First-principles data

r2SCAN ΔSCF on r2SCAN+rVV10 geometries run on adsorbate-free Rh(111), surface Rh atom (bonded to 9 Rh, and to Ge and Cl of the adsorbate; 0.1 Å above the adsorbate-free surface's top heavy atom; one of 2 alike) beside reacted GeCl4 (split into Ge (on Rh) and 4 × Cl (on Rh)), adsorption density 1.01 nm⁻² (remark: its lab check passed, but had no case like this; other products may be lower) finished: core-level Rh 3d5/2 binding energy (from the Fermi level, calibrated to one measured line) = 306.95 eV, core-level Rh 3d5/2 binding-energy shift (relative to the substrate's own line) = -0.27 eV, initial-state part of the Rh 3d5/2 shift (relative to the substrate's own line) = -0.39 eV, final-state (screening) part of the Rh 3d5/2 shift (relative to the substrate's own line) = 0.12 eV